r²SCAN on r²SCAN+rVV10 geometries run on bare Al(111), N atom (bonded to 2 C and Hf, and to Al of the surface; one of 2 alike) of intact adsorbed Hf(NEtMe)4, coverage 0.69 per nm² finished: Bader charge of N (ground state) = -1.46 e, Bader charge of N (with the core hole, counting its charge) = -1.30 e, adsorbate's gain of Bader electrons with the core hole (which overstates the charge transfer) = 0.48
r²SCAN on r²SCAN+rVV10 geometries run on (0001) face of hexagonal-phase La2O3 after hydroxylation, with OH at an areal density of 10.0 nm⁻², N atom (in C8H24N4Ta; bonded to 2 C and Ta; accepting an H bond from O; one of 4 alike) of the adsorbed product of the step O-H* + Ta(NMe2)5 → O-Ta(NMe2)4* + HNMe2, coverage 0.83 per nm² (remark: one of several forms of this termination; the surface is metastable, as it has a lower form; the product may have lower forms; a little less sure, as it converged slowly) finished: Bader charge of N (with the core hole, counting its charge) = -1.20 e, adsorbate's gain of Bader electrons with the core hole (which overstates the charge transfer) = 0.16
r²SCAN on r²SCAN+rVV10 geometries run on adsorbate-free Cu(111), N atom (bonded to 2 C and Hf; N-C 1.45 to 1.46 Å, N-Hf 2.06 Å) of intact adsorbed Hf(NEtMe)4, coverage 0.67 per nm² finished: Bader charge of N (ground state) = -1.28 e
r²SCAN on r²SCAN+rVV10 geometries run on bare a-Al2O3, N atom (bonded to H and 2 C, and to Al of the surface) of intact adsorbed HNMe2, coverage 0.90 per nm² (remark: one small patch, and a learned potential made the glass) finished: Bader charge of N (ground state) = -1.27 e, Bader charge of N (with the core hole, counting its charge) = -1.25 e, adsorbate's gain of Bader electrons with the core hole (which overstates the charge transfer) = 0.11
r²SCAN on r²SCAN+rVV10 geometries run on bare β-Si3N4(10-10), surface N atom (bonded to 3 Si; 2.0 Å below the adsorbate-free surface's top heavy atom; one of 2 alike) beside reacted AlMe3 (split into CH3Al (on N) and 2 × CH3 (on Si)), coverage 0.76 per nm² (remark: other products may be lower) finished: Bader charge of N (ground state) = -2.32 e, Bader charge of N (with the core hole, counting its charge) = -1.74 e
r2SCAN meta-GGA run on 2H-aluminum nitride, Ge(Al)–Y(Al) center, charge +1, atom: N with 1 Ge at 1.84 Å, 2 Al at 1.88 to 1.90 Å and 1 Y at 2.19 Å, 1.8 Å from the defect finished: Bader charge of N (ground state) = -2.04 e, change in the Bader charge of N (from the perfect crystal) = 0.37 e
r²SCAN on r²SCAN+rVV10 geometries run on adsorbate-free Co(0001), N atom (bonded to 2 H and C, and to Co of the surface) of intact adsorbed BuNH2, coverage 1.19 per nm² finished: Bader charge of N (ground state) = -1.17 e, Bader charge of N (with the core hole, counting its charge) = -1.27 e, adsorbate's gain of Bader electrons with the core hole (which overstates the charge transfer) = 0.44
r²SCAN on r²SCAN+rVV10 geometries run on ZrO2(-111) (monoclinic, clean surface), N atom (bonded to 2 C and Si) of intact adsorbed SiH3(NiPr2), coverage 0.75 per nm² finished: Bader charge of N (ground state) = -1.50 e, Bader charge of N (with the core hole, counting its charge) = -1.31 e, adsorbate's gain of Bader electrons with the core hole (which overstates the charge transfer) = 0.19